First-principles data

| Formula | System | Method | Remark | Result |
|---|---|---|---|---|
| 5-layer stack of WSe2 in AbA CaC BcB CbC BcB stacking | sites lettered from the bottom, anions in capitals | optB86b-vdW | not checked against measurements | perpendicular separation of neighbouring atomic planes across the gap between layers 1 and 2 from the bottom 3.198 Å; perpendicular separation of neighbouring atomic planes across the gap between layers 2 and 3 from the bottom 3.199 Å; perpendicular separation of neighbouring atomic planes across the gap between layers 3 and 4 from the bottom 3.189 Å; perpendicular separation of neighbouring atomic planes across the gap between layers 4 and 5 from the bottom 3.188 Å |
| a 5-layer stack of WS2 in AbA BcB CbC AcA CaC stacking | sites lettered from the bottom, anions in capitals | rev-vdW-DF2 | not checked against measurements | perpendicular separation of neighbouring atomic planes across the gap between layers 1 and 2 from the bottom 3.051 Å; perpendicular separation of neighbouring atomic planes across the gap between layers 2 and 3 from the bottom 3.055 Å; perpendicular separation of neighbouring atomic planes across the gap between layers 3 and 4 from the bottom 3.050 Å; perpendicular separation of neighbouring atomic planes across the gap between layers 4 and 5 from the bottom 3.056 Å |
| 4L MoSe2 (AbA/BcB/CbC/AcA) | sites lettered from the bottom, anions in capitals | optB86b-vdW | not checked against measurements | perpendicular separation of neighbouring atomic planes across the gap between layers 1 and 2 from the bottom 3.167 Å; perpendicular separation of neighbouring atomic planes across the gap between layers 2 and 3 from the bottom 3.174 Å; perpendicular separation of neighbouring atomic planes across the gap between layers 3 and 4 from the bottom 3.167 Å |
| 4-layer stack of WSi2N4 in AbBcBbA BcCaCcB CaAbAaC AbBcBbA stacking | sites lettered from the bottom, anions in capitals | r²SCAN+rVV10 | - | perpendicular separation of neighbouring atomic planes across the gap between layers 1 and 2 from the bottom 2.996 Å; perpendicular separation of neighbouring atomic planes across the gap between layers 2 and 3 from the bottom 2.992 Å; perpendicular separation of neighbouring atomic planes across the gap between layers 3 and 4 from the bottom 2.996 Å |